harmonic transition-state theory on RPBE//rev-vdW-DF2 predicts that the reaction Al(CH3CH(CH2)CH3)F* → Al(CH3CH(CH2)CH3)* + F* on Al-terminated Al3Ta(110) has a decadic logarithm of the forward rate coefficient in s⁻¹ at 200 °C of 7.1, a decadic logarithm of the forward rate coefficient in s⁻¹ at 300 °C of 8.3 and a decadic logarithm of the forward rate coefficient in s⁻¹ at 400 °C of 9.1. PBEsol on HSE06 geometries predicts that tin at a substitutional site adjacent to carbon at an interstitial site in diamond cubic elemental silicon (charge -1, spin 1/2, about Cs symmetry, nucleus: Si with 4 Si at 2.35 to 2.36 Å, 4.17 Å from the atom with the most spin) (remark: probably depends on the cell's size) has a Voronoi atomic spin population ρ of 0.004 electrons. DFT (r2SCAN) predicts that hydrogen at an interstitial site adjacent to the oxygen self-interstitial in alpha-quartz silicon(IV) oxide (P3221, No. 154) (charge -1) has a Bader charge of one O atom 0.6 Å from the defect center of -1.43 e, a Bader charge of one Si atom 1.3 Å from the defect center of 3.25 e, a Bader charge of one O atom 1.7 Å from the defect center of -1.60 e, a Bader charge of one Si atom 2.3 Å from the defect center of 3.21 e, a Bader charge of one O atom 2.5 Å from the defect center of -1.62 e and a Bader charge of one O atom 2.6 Å from the defect center of -1.61 e. rev-vdW-DF2 predicts that an ordered monolayer of the sulfonic acid C4H10O3S (R-SO3H → RSO3* + ½ H2, R = butyl) on clean molybdenum (110) surface (4.77 molecules per nm², 1 per cell) (remark: not checked against measurements) has a reaction energy per molecule relative to the uncoated surface and gas-phase molecules (negative = favorable) of -2.76 eV, a reaction energy per unit area relative to the uncoated surface and gas-phase molecules (negative = favorable) of -13.2 eV/nm² and a WF of the uncoated surface of 4.83 eV. r²SCAN+rVV10 with spin–orbit coupling gives Sn-for-B substitution in a suspended h-BN monolayer (remark: the conduction band edge is a weakly bound state; such values missed their lab check) a transition level ε(0/−1) measured down from the CBM of 3.19 eV. DFT-PBEsol predicts that anatase (TiO2)_16 containing 1 substitutional Sn at Ti positions (stress-free, space group P-4m2, the ideal anatase cell's axes a ≤ b) (remark: not checked against measurements) has a lattice parameter a of 3.779 Å, a lattice parameter b of 3.779 Å, a c-axis length of 9.650 Å and a volume per f.u. of 34.46 Å³. RPBE on rescaled rev-vdW-DF2 geometries predicts that one P atom filling a single Ir vacancy 0.8 Å beneath the Si-terminated (011) facet of IrSi (axes b < a < c, P relaxes off the site) (remark: the same calculation in rev-vdW-DF2 missed its lab check on pure metals; metastable, as the impurity lies lower away from the site) has an E_subst for P replacing Ir, with μ(P) = E(PH3, gas) − (3/2)E(H2, gas) and μ(Ir) = E(solid Ir) per atom of 1.30 eV. optB88-vdW//rev-vdW-DF2 gives Cl abstraction from adsorbed cyclo[CH(SiCl3)CHCHCHCH] giving adsorbed cyclo[CH(SiCl2)CHCHCHCH] and adsorbed Cl on Ni-terminated δ-Ni2Si(100) (b < a < c setting) (remark: not checked against measurements) a Δ_rE for separately adsorbed species of -1.06 eV. LAK ΔSCF on r²SCAN geometries gives an O atom (bonded to 1 Si at 1.65 Å and 2 Hf at 2.12 to 2.35 Å; bonded to the added Si; 4.4 Å into the amorphous HfO2 from the electrode's outer plane) at Si on Hf's site (3.4 Å into the amorphous HfO2 from the electrode's outer plane) in a stack of a-HfO2 and a-SiO2 between two TiN(001) electrodes (+1.7 O/nm²) (remark: atoms' shifts narrowly missed their lab check; one small model of the interface; includes a wider rearrangement of the stack; the shift's zero is unsure by a few tenths of an eV) an E_B(O 1s) − ⟨E_B⟩(O 1s in defect-free amorphous HfO2, 3–5.5 Å from the metal) of 0.58 eV. HSE06-D3(BJ)//r²SCAN+rVV10 gives the reaction PH2* → PH* + H* (decomposition of an adsorbed fragment; the group's H moves to a surface C atom that is two bonds from its site) at two neighbouring top atoms (C-PH2 and bare C) on otherwise H-covered (000-1) surface of 4H-SiC (0.98 nm² cell) (remark: not checked against measurements) a reaction energy of -0.99 eV. B2GP-PLYP-D3(BJ)//ωB97X-D3(BJ) gives the gas-phase dissociative ionization e⁻ + Si(NHtBu)2 → Si(NHtBu)⁺ + NHtBu + 2 e⁻ (remark: not checked against measurements) a thermochemical threshold at 0 K of 10.16 eV. RPBE-D3//r²SCAN+rVV10 predicts that HfCl4 on GaN(0001) with F:top-Ga = 3:4 (coverage 0.95 per nm², intact) (remark: not checked against measurements; the slab has an unscreened polarization field; a bond of the surface opens) has an electronic adsorption energy ΔE_ads, exothermic negative of -2.28 eV. rev-vdW-DF2 gives the reaction CH3N(C)CH2CNCH2* + O* → CH3N(C)CH2CNCH* + OH* on the Ni(111) surface (remark: not checked against measurements) a Δ_rE for separately adsorbed species of 0.16 eV. scalar-relativistic ωB97M-V predicts that the isolated neutral Na–Ga diatomic system (lowest electronic state found, relative to the separate atoms) (remark: not checked against measurements) has an interaction energy ΔE_int at 0.15 Å of 11354.8 eV, an interaction energy ΔE_int at 0.2 Å of 6528.7 eV, an interaction energy ΔE_int at 0.25 Å of 4171.7 eV, an interaction energy ΔE_int at 0.3 Å of 2734.3 eV, an interaction energy ΔE_int at 0.35 Å of 1848.7 eV and an interaction energy ΔE_int at 0.4 Å of 1291.3 eV. DFT-PBEsol gives Y-doped wurtzite AlN (8.33% of cations replaced), dopants in full columns along [0001] (stress-free, Al44Y4N48 cell, uniform polarization reversal through the layered hexagonal structure) (remark: the same calculation in r2SCAN+rVV10 missed its lab check; real films switch at far lower fields) an intrinsic coercive field from max. dE/dP along the path, forward switching of 29.0 MV/cm and an intrinsic switching field from the maximum slope of the energy path, backward of 29.0 MV/cm. rev-vdW-DF2 gives an ordered monolayer of the thiol C4H10S (R-SH → RS* + ½ H2, R = butyl) on bare Rh(111) (4.02 molecules per nm², 1 per cell) (remark: this kind of calculation missed its lab check; such tilts were far too large) a tilt angle of the tails relative to the surface normal of 51 degrees. CCSD(T)//ωB97X-D3(BJ) predicts that the gas-phase dissociative ionization e⁻ + AlCl(OMe) → Al(OMe) + Cl⁺ + 2 e⁻ (remark: not checked against measurements) has a thermochemical threshold at 0 K of 15.83 eV. DFT (r2SCAN) gives a Zn atom (bonded to 4 O; 2.88 Å from the defect) at interstitial H (charge -1; as a hydroxyl; nearest metals Zn at 2.3 Å, Ga at 2.4 Å, Zn at 2.9 Å, In at 2.9 Å and Ga at 3.0 Å) in amorphous InGaZnO_x (In/Ga/Zn molar ratio 1/2/1) (remark: such values missed their lab check; a learned potential made the glass; metals trap two of the electrons, and in HSE06 such forms are almost never as stable as charge +1; includes a lasting rearrangement of the glass) a ⁶⁷Zn C_Q of 25.2 MHz and an EFG asymmetry parameter η of 0.48. DLPNO-CCSD(T)/CBS//B3LYP-D4 plus ωB97M-V/SMD solvation gives the aqueous reaction H2O + H16Si10 (SMILES [SiH2]1[SiH]2[SiH2][SiH]3[SiH2][SiH]1[SiH2][SiH]([SiH2]2)[SiH2]3) → H18OSi10 (SMILES O[SiH]1[SiH2][SiH]2[SiH2][SiH]([SiH3])[SiH2][SiH]([SiH2]1)[SiH2]2) (undissociated molecules at 1 mol/L in pure water, no explicit solvent) (remark: checked against only a few measurements) a ΔG at 25 °C of -12.3 kJ/mol. CCSD(T)//ωB97X-D3(BJ) gives the gas-phase dissociation Al(NMe2)2 → Al(NMe2) + NMe2 (remark: not checked against measurements) a BDE at 0 K of 2.01 eV. r²SCAN+rVV10 gives one H2 molecule in a-C:H with 36 at.% H (modeled as C96H54) (at one cell's bottleneck, in a ring of 23 C atoms, centred 1.64 Å from the nearest atom of the undisturbed glass, closest contact H to H 1.73 Å) (remark: the glass is a bond-switching model) a site-to-site jump distance across the barrier of 3.1 Å, a maximum net displacement of a glass atom in the jump over the barrier of 0.2 Å, a diffusion barrier of that individual hop from its less stable site, with coarser settings of 0.22 eV and an E_TS − E(deeper site) for that single hop at coarser settings of 0.43 eV. PBEsol (partly with r²SCAN force constants) + T-matrix and Boltzmann transport predicts that Fe on Zn's site in ZnInGaO4 (R3m) (ordered model, charge +2, 4 unpaired electrons, no free-carrier scattering, 1e20 defects/cm³, 300 K, relaxation-time approximation) (remark: the same calculation in r2SCAN missed its lab check on dopants that give free carriers; the defect's scattering is probably a little low; leaves out scattering by the defect's spin or reorientation; the real, disordered material conducts heat much less well) has a frequency below which phonons carry 50% of the heat of 1.3 THz and a phonon mean free path Λ corresponding to a normalized cumulative thermal conductivity of 50% of 240 nm. r²SCAN+rVV10 predicts that a Cl atom (bonded to Si, and to Ni of the surface) of intact adsorbed Si2Cl6 on bare, unpassivated NiSi(010) (space group No. 62, Pnma setting, b shortest) (coverage 0.89 per nm²) (remark: the thin slab distorts; the surface is metastable, as it has a lower form; at best metastable, as a reacted form is lower) has a d(Cl–Si) of 2.07 Å, a Cl–Ni(surf) bond length of 2.56 Å and a height relative to the topmost heavy atom of the surface before adsorption of 2.6 Å. r²SCAN-D4/SMD//B3LYP-D4 gives SiH2F-H oxidation at the Si-H bond (oxidant: H2O2, solvent: water) (3 further explicit waters, etchant at 1 mol/L, multistep oxidation) (remark: this method missed its lab check) a relative Gibbs energy of the pre-reactive complex (25 °C, separated reactants as zero) of 23.5 kJ/mol, a free energy of intermediate 1 (adduct) at 25 °C with respect to the separated reactants of 14.4 kJ/mol, a Gibbs free energy change from the isolated reactants to the second transition state (involving 2 H transfers) at 25 °C of 30.6 kJ/mol, a G_rel of intermediate 2 (adduct, 25 °C, reference: reactants at infinite separation) of 27.4 kJ/mol, a Gibbs energy of the third transition state relative to the separated reactants (Si-O forms, H-O forms, Si-H breaks and O-O breaks, 25 °C) of 57.0 kJ/mol and a relative Gibbs energy of the post-reaction complex (25 °C, separated reactants as zero) of -433.8 kJ/mol. ωB97M-V/SMD//B3LYP-D4 gives the aqueous cleavage of the Si-N bond of SiH(NH2)2-NHSiH3 (a cluster model of hydrogen-rich nitride or polysilazane) by water (3 further explicit waters, in pure water, associative path) (remark: this method missed its lab check) a relative Gibbs energy of the pre-reactive complex (25 °C, separated reactants as zero) of 13.9 kJ/mol, a Gibbs free energy of the first transition state (Si-O bond formation) relative to the separated reactants at 25 °C of 74.8 kJ/mol, a free energy of intermediate 1 (adduct) at 25 °C with respect to the separated reactants of -13.9 kJ/mol, a TS2 free energy referenced to the free reactants (H-transfer step, T = 25 °C) of 24.0 kJ/mol, a G_rel of intermediate 2 (adduct, 25 °C, reference: reactants at infinite separation) of 23.2 kJ/mol and an Int3 adduct free energy vs. free reactants (25 °C) of 9.2 kJ/mol. PBEsol on rescaled r²SCAN geometries gives F bound to the Cu vacancy in CuAl2 (copper dialuminide) (I4/mcm, No. 140) (F next to 2 Al) (remark: not checked against measurements; a site further from the vacancy may bind it more) a binding energy E_b between the vacancy and the F interstitial (zero-point vibrations omitted, positive if binding is favourable) of -0.06 eV and a F–vacancy binding energy (relative to interstitial F, positive for attraction, with r2SCAN ZPE correction) of -0.06 eV. transition-state theory on optB88-vdW//r²SCAN+rVV10 predicts that tetrakis(dimethylamido)hafnium adsorbed on a full inhibitor layer of pivalic acid (bound by tBuCOOH + OH* → C5H9O2* + H2O; 3.3 per nm²), less one molecule per cell, on amorphous HfO2 with 6.7 OH per 100 Å² of surface (1.19 nm² cell, gas at 10 Pa) (remark: not checked against measurements; one patch of a glass that a learned potential made; with estimated vibrations) has a log10 θ_eq of the intact molecule at 250 °C, neglecting reactions of -3.0. DFT (r2SCAN) predicts that tetragonal HfO2 in P42/nmc with Si on 6.25% of cation sites, dopants filling adjacent cation planes in sequence, normal to b of the polar phase (stress-free, Hf30Si2O64 cell) (remark: not checked against measurements; the tetragonal cell is distorted, and is tetragonal only on average; the atoms moved further after the cell was relaxed, which leaves some stress) has a minimum pseudocubic lattice parameter of 5.037 Å, an intermediate pseudocubic lattice parameter of 5.046 Å and a length of the longest pseudocubic cell edge of 5.174 Å. ωB97M-V//ωB97X-D3(BJ) predicts that the gas-phase dissociation Zr(NCO)(OMe)3 → Zr(OMe)3 + NCO (remark: not checked against measurements) has a BDE at 0 K of 5.23 eV. DFT (r2SCAN) predicts that an In atom (bonded to 5 O; 2.50 Å from the defect) at an O vacancy (charge +2; the missing O was bonded to 4 In; nearest metals In at 2.1 Å, In at 2.2 Å, In at 2.5 Å, In at 2.7 Å and Ga at 3.7 Å) in amorphous InGaO_x (In/Ga = 1/1) (remark: such values missed their lab check, which had only other elements; a learned potential made the glass; the sign means little, as η is near 1) has a C_Q(¹¹⁵In) of 212 MHz and an EFG asymmetry parameter η of 0.93. RPBE//rev-vdW-DF2 predicts that CH4* → CH3* + H* on W(110) (remark: not checked against measurements) has a Δ_rE for separately adsorbed species of -0.42 eV. ωB97M(2)//PBE0-D3(BJ) gives the gas-phase reaction Rh(hfac)(C2H4)2 → Rh(C2H4)2 + hfac (hfac: hexafluoroacetylacetonato) (remark: not checked against measurements) a bond-breaking enthalpy at 298 K of 424.6 kJ/mol.